Calculated properties

DFT-LDA run on RhIrCu4 (P4/mmm) finished: calculated band gap = 0.00 eV
HSE06 hybrid DFT run on tetragonal SrLa2S2H4 (I4/mmm, #139), in the unit cell of SrAc2S2H4 finished: calculated band gap = 2.19 eV